CsRu2As2 (I4/mmm)
functional: PBE
formation energy from the elements: -0.39 eV atom⁻¹

Ni2Si (P-62m)
functional: r²SCAN
formation energy from the elements: -0.52 eV atom⁻¹
measured: Ni2Si (Pnma): formation enthalpy -33.5 kcal/mol (298 K, listed as formation energy)